Computed values

We ran r2SCAN-D4//ωB97X-D3(BJ) on the gas-phase ion-pair dissociation e⁻ + BF2Br → BFBr⁺ + F⁻ + e⁻ (remark: not checked against measurements) and found that its 0 K thermochemical limit for the reaction is 11.56 eV. When a polar o-phase (Pca21) HfO2 (101) film with 8 layers of metal ions and vacuum on both sides (polar axis: c, biaxial strain: +1.5%, adsorbates: none) is calculated with one-shot HSE06 on r2SCAN+rVV10 orbitals and geometries (remark: this method missed its lab check; it may have no barrier to the lower form; only metastable; the k-mesh can miss a band edge), the ionisation potential from the bulk valence band maximum at the positively polarised face is 6.41 eV and the ionization energy from the bulk VBM at the negative polar surface is 8.52 eV. When MeCpH adsorbed on Ir(111) (MeCpH: 1-methylcyclopentadiene) is calculated with RPBE//rev-vdW-DF2 (remark: the same calculation in rev-vdW-DF2 missed its lab check), the adsorption energy, with more negative values meaning stronger binding is -0.79 eV and the formation energy (reference species: CH4(g), H2(g)) is 6.34 eV. When Sc-doped wurtzite AlN with Sc on 8.33% of cation sites ((0001)-oriented film at +1% biaxial strain, single Al44Sc4N48 special quasirandom structure) is calculated with DFT (r2SCAN) (remark: not checked against measurements), the vL along c at constant D is 10.27 km s⁻¹. We ran r2SCAN+rVV10 on the reaction N-H* + W(NtBu)2(NMe2)2 → N-W(NtBu)2(NMe2)* + HNMe2 (first ligand exchange) on β-Si3N4(0001) with 6.0 NH2 and 6.0 NH per nm² (1.50 nm² cell) and found that its qB(reacting H, TS) is 0.49 e and its qB(reacting W, TS) is 2.51 e. When a free-standing 1.85 nm diameter [100] nanowire of IrAl (No. 221) (60-atom Al30Ir30 repeat unit) is calculated with PBEsol on rescaled r2SCAN geometries (remark: this method missed its lab check on elements' work functions), the work function Φ is 4.48 eV. We ran PBEsol ΔSCF on r2SCAN+rVV10 geometries on a surface Zr atom (bonded to 7 O; 1.2 Å below the surface's top heavy atom; one of 3 alike) of hydroxylated (-111) surface of monoclinic ZrO2 with 4.5 bridging OH groups per nm² (remark: its lab check passed, but had no case like this; less sure for a transition metal in a compound) and found that its Zr 3d5/2 BE shift from the substrate signal is 0.43 eV. When the reaction HfCl4 → HfCl3* + Cl* at a full inhibitor layer of trimethoxy(propyl)silane (bound by Si(nPr)(OMe)3 → SiC6H15O3* + ½ H2; 1.9 per nm²) on clean Ru(0001) surface (1.57 nm² surface unit cell, gas-phase pressure of 10 Pa) is calculated with transition-state theory on r2SCAN+rVV10 (remark: not checked against measurements; from a constrained structure, not a true saddle; the inhibitors move aside, over an unknown barrier; the top may be a constrained point on the way into the layer; with estimated vibrations), the Arrhenius activation energy at 250 °C, relative to the adsorbed state is 0.66 eV, the log10 of the attempt frequency for reaction from the adsorbed state in s⁻¹ at 250 °C is 13.5, the common logarithm of the forward reaction rate coefficient (per second, from the adsorbed state) at 250 °C is 7.1, the decadic logarithm of the reverse reaction rate constant, k in s⁻¹, at 250 °C is -4.4 and the log10 of the reactive uptake coefficient at 250 °C is -1.6. We ran DFT-PBEsol on Sc-doped wurtzite GaN with Sc on 50% of cation sites ((0001)-oriented film at +3% biaxial strain, single Ga24Sc24N48 special quasirandom structure) (remark: not checked against measurements) and found that its electromechanical coupling coefficient k_t² is 44.1 %. When MoOCl4 adsorbed on a full inhibitor layer of butylphosphonic acid (bound by BuPO3H2 + OH* → PC4H10O3* + H2O; 3.4 per nm²), less one molecule per cell, on amorphous SiO2 with 4.1 OH per 100 Å² of surface (cell footprint 1.45 nm²) is calculated with HSE06-D3(BJ)//r2SCAN+rVV10 (remark: not checked against measurements; one patch of a glass that a learned potential made; the slab has a lower form), the energy change on adsorption of the intact molecule (negative if bound) is -1.48 eV. We ran LAK on r2SCAN geometries on an In atom (neighbours O at 2.05, 2.09, 2.24 and 2.34 Å; H at 1.75 Å; nearest metal In at 3.17 Å; 1.75 Å from the defect) at an O vacancy holding two H (charge 0; as two H on metals; the missing O was bonded to 2 In and 1 Zn; nearest metals In at 2.0 Å, In at 2.4 Å, Zn at 3.2 Å, Ga at 3.3 Å and Ga at 3.6 Å) in amorphous InGaZnO4 (remark: such values missed their lab check, which had only other elements; a learned potential made the glass) and found that its ¹¹⁵In NQCC (C_Q) is -430 MHz and its asymmetry parameter of the nuclear quadrupole interaction is 0.48. We ran DFT (r2SCAN) on an O atom (bonded to 3 Ga; 3.51 Å from the defect) at interstitial H (charge -1; as a hydroxyl; nearest metals Ga at 2.4 Å, Zn at 2.4 Å, Ga at 2.7 Å, Ga at 2.8 Å and Ga at 2.8 Å) in amorphous gallium-zinc oxide (1:1 Ga:Zn) (remark: such values missed their lab check; a learned potential made the glass; metals trap two of the electrons, and in HSE06 such forms are almost never as stable as charge +1; includes a lasting rearrangement of the glass) and found that its ¹⁷O QCC (C_Q) is 6.01 MHz and its asymmetry parameter of the nuclear quadrupole interaction is 0.52. When a pair of neutral Tc and La atoms in vacuum (lowest state found, E(AB) − E(A) − E(B)) is calculated with scalar-relativistic r2SCAN (remark: not checked against measurements; r2SCAN's free Tc atom has a configuration that isn't the lowest in CCSD(T); r2SCAN's free La atom has a configuration that isn't the lowest in CCSD(T)), the E_int at R = 1.1 Å is 155.8 eV, the E_int at R = 1.2 Å is 94.50 eV, the E_int at R = 1.3 Å is 56.16 eV, the E_int at R = 1.4 Å is 32.17 eV, the E_int at R = 1.5 Å is 17.12 eV and the E_int at R = 1.6 Å is 7.747 eV. We ran DFT-PBEsol on the band of the Mo-O stretch of OH bonded to Mo and Zn (mixed with the skeletal bend at Zn bonded to four O; bend of OH bonded to three Zn; one mode per cell) at the reacting site after the step O-H* + MoO2Cl2 → O-MoO2Cl* + HCl on hydroxylated w-ZnO(0001) with a bridging OH density of 5.6 nm⁻² (cell covering 1.1 square nanometres) (remark: not checked against measurements; the slab has an unscreened polarization field; the product may have lower forms) and found that its surface-normal component of the infrared intensity per cell is 0.0 km/mol. When an O atom (neighbours Ga at 1.83 Å (which has 4 O), Zn at 1.93 Å (3 O), In at 2.07 Å (5 O); 3.49 Å from the defect) at an O vacancy holding one H (charge 0; as H on metal; the missing O was bonded to 1 In, 1 Ga and 2 Zn; nearest metals Zn at 1.7 Å, Zn at 1.9 Å, Ga at 2.2 Å, In at 2.3 Å and Zn at 2.8 Å) in amorphous multicomponent oxide with In, Ga and Zn cations in a mole ratio of 1:3:6 is calculated with HSE06 on r2SCAN geometries (remark: not checked against measurements; a learned potential made the glass; it may ionize in a larger cell; this form is never the stable one in HSE06), the isotropic ¹⁷O hyperfine constant a_iso is -27.4 MHz, the ¹⁷O hyperfine tensor eigenvalue closest to zero is -21.1 MHz, the ¹⁷O hyperfine coupling Ayy (intermediate-magnitude principal value) is -21.2 MHz and the ¹⁷O hyperfine coupling Azz (largest-magnitude principal value) is -39.8 MHz. We ran CCSD(T)//ωB97X-D3(BJ) on the gas-phase dissociative ionization e⁻ + VO2F → VOF⁺ + O + 2 e⁻ (remark: not checked against measurements; some of this molecule's thresholds have a large triples correction) and found that its 0 K thermochemical limit for the reaction is 14.56 eV. When a Si vacancy with added H near the interface of SiO2 on Si(001) (model 3) (3.4 Å from interface 1 on the Si side) is calculated with HISS (remark: one site in one model; one charge is only metastable; includes a wider rearrangement of the stack; the same calculation in HSE06 missed its lab check), the Fermi energy relative to the Si VBM at which charge states -1 and -2 are equally stable is 1.76 eV. We ran ωB97X-D3(BJ) on gaseous MoCl5(SH)⁻ (doublet, anion of: pentachloro(sulfanyl)molybdenum) and found that its maximum Hirshfeld Nα − Nβ on one Cl atom is 0.07 and its Hirshfeld spin population on the sulfanyl ligand is -0.05. We ran r2SCAN-D4//ωB97X-D3(BJ) on the gas-phase dissociative electron attachment e⁻ + SiF2(NHMe) → SiF2 + NHMe⁻ (remark: not checked against measurements) and found that its 0 K thermochemical limit for the reaction is 2.17 eV. We ran r2SCAN+rVV10 on the reaction Ru(chd)(CO)3 → C9H7O3Ru* + H* (by C-H scission; Ru(chd)(CO)3 = tricarbonyl(1,3-cyclohexadiene)ruthenium) on clean (001) surface of C54-TiSi2 (cell footprint 1.57 nm²) (remark: not checked against measurements; the product is barely a minimum; the slab has a lower form) and found that its ΔE_rxn (separated reactants → adsorbed products) is -2.28 eV. We ran RPBE ΔSCF on r2SCAN+rVV10 geometries on an Al atom (bonded to 2 C and Cl, and to 3 Mo of the surface) of intact adsorbed AlMe2Cl on clean Mo(110) surface (at a coverage of 0.89/nm²) (remark: its lab check passed, but had no case like this; its calibration, in a metal, may not carry over; at best metastable, as a reacted form is lower) and found that its Al 2p3/2 binding energy (referenced to the Fermi level, calibrated to one measured line) is 72.81 eV. We ran rev-vdW-DF2//r2SCAN+rVV10 on the reaction Al(HCOO)* + F* + HCOOH(g) → Al(HCOO)2* + HF(g) at a top Al atom (originally bonded to 3 O and 3 F) on fluorinated α-Al2O3(0001) with 15.3 F/nm² (simulation cell with a 1.37 nm² cross-section parallel to the surface) (remark: not checked against measurements) and found that its ligand uptake energy (negative = exothermic) is 0.69 eV. We ran transition-state theory on optB88-vdW//r2SCAN+rVV10 on SiH4 adsorbed on Si0.5Ge0.5(100)-(2×1), with one Cl on each dimer atom (1.22 nm² cell) (remark: not checked against measurements; one random arrangement of the alloy) and found that its activation energy of non-dissociative desorption at 250 °C (Arrhenius) is 0.08 eV, its log10 k_des (k_des in s⁻¹) for desorption of the intact molecule at 150 °C is 12.1, its log10 k_des (k_des in s⁻¹) for desorption of the intact molecule at 250 °C is 12.3, its log10 k_des (k_des in s⁻¹) for desorption of the intact molecule at 350 °C is 12.4 and its log10 k_des (k_des in s⁻¹) for desorption of the intact molecule at 450 °C is 12.4. When a pair of neutral Xe and Ba atoms in vacuum (lowest state identified, atoms colliding head-on, vs. initial relative kinetic energy) is calculated with scalar-relativistic ωB97M-V (remark: not checked against measurements), the classical turning point at 1 eV is 2.902 Å, the classical turning point at 3 eV is 2.535 Å, the classical turning point at 10 eV is 2.142 Å, the classical turning point at 30 eV is 1.785 Å, the classical turning point at 100 eV is 1.387 Å and the classical turning point at 300 eV is 1.048 Å.